compound & symmetry & case & functional & result \\
\hline
AlBAs2 & #160 & +2% (0001) biaxial strain, out-of-plane dimension fixed & GGA-PBEsol & energy difference ΔE with respect to the unstrained lattice 8.626 meV per atom; average of the two in-plane principal stresses (tension taken as positive) 3.798 GPa \\
In2GeTe & #122 & +1.6% (001) biaxial strain, out-of-plane dimension fixed & r²SCAN & energy difference ΔE with respect to the unstrained lattice 4.811 meV per atom; average of the two in-plane principal stresses (tension taken as positive) 1.402 GPa \\
copper scandium sulfide (CuScS2) & #122 & +2.25% shear deformation between [001] and [110] & GGA-PBEsol & energy difference ΔE with respect to the unstrained lattice 0.491 meV per atom; shear component of the stress tensor 0.346 GPa \\
RbPtO6I & #149 & (11-20) biaxial strain, ε = -0.8% & GGA-PBEsol & energy difference ΔE with respect to the unstrained lattice 0.608 meV per atom; average of the two in-plane principal stresses (tension taken as positive) -0.740 GPa \\
CsPbBr3 & Cmcm & +3.6% biaxial strain in the (010) plane, other dimensions held & GGA-PBEsol & energy difference ΔE with respect to the unstrained lattice 12.93 meV per atom; average of the two in-plane principal stresses (tension taken as positive) 1.409 GPa \\
Ti4RuPd & P4/mmm & -3% biaxial strain in the (001) plane & HSE & energy difference ΔE with respect to the unstrained lattice 23.17 meV per atom; average of the two in-plane principal stresses (tension taken as positive) -6.572 GPa \\
aluminum antimonide & #216 & +1.5% shear deformation between [110] and [001] & optB88-vdW & energy difference ΔE with respect to the unstrained lattice 0.806 meV per atom; shear component of the stress tensor 0.569 GPa \\
theta-alumina & #12 & (001) biaxial strain, ε = -2% & r²SCAN & energy difference ΔE with respect to the unstrained lattice 10.02 meV per atom; average of the two in-plane principal stresses (tension taken as positive) -8.497 GPa \\